DFT results

At the ωB97X-D3(BJ) level, gaseous TaI3 (name: tantalum triiodide) (remark: a ground state's spin is unsure) shows a shortest Ta-I distance (center to ligand) of 2.587 Å, a longest Ta-I distance (center to ligand) of 2.606 Å, a smallest I-Ta-I angle of 112 degrees and a largest I-Ta-I angle of 124 degrees.